## Ba2Mn(BO3)2 (space group R-3m), at 300 K
r2SCAN+U results
κ$_L$: 1.4 W m⁻¹ K⁻¹
lattice thermal conductivity κ$_{pure}$ of isotopically pure material: 1.5 W m⁻¹ K⁻¹
lattice thermal conductivity at a crystallite size of 100 nm: 1.4 W m⁻¹ K⁻¹
thermal diffusivity of the lattice: 0.64 mm²/s
isochoric volumetric heat capacity: 2.26 MJ/(m³ K)
heat-capacity-weighted anharmonic phonon linewidth as a percentage of frequency: 6.4

## ZnAl$_2$Se$_3$S (space group P1)
DFT-r2SCAN results
electron Fröhlich coupling constant: 0.588
polaron binding energy for electrons: 23 meV
electron-polaron mass m$_{pol}$: 0.27 m_0
average ħω_LO: 39 meV

## CaSnSe$_3$ (space group R$\bar{3}$), T/K = 600
r2SCAN+rVV10 results
lattice thermal conductivity κ$_L$ of an individual 100 nm crystallite along the a axis: 1.1 W m⁻¹ K⁻¹
lattice thermal conductivity κ$_L$ of an individual 100 nm crystallite along the b axis: 1.1 W m⁻¹ K⁻¹
single-grain lattice thermal conductivity κ$_l$ (c axis, 100 nm grain): 0.99 W m⁻¹ K⁻¹

## NbNiGa (space group F$\bar{4}$3m), T/K = 600
DFT-r2SCAN results
frequency at which the normalised accumulated lattice thermal conductivity for 100 nm crystallites reaches 50%: 138 1/cm
frequency at which the normalised accumulated lattice thermal conductivity for 100 nm crystallites reaches 90%: 214 1/cm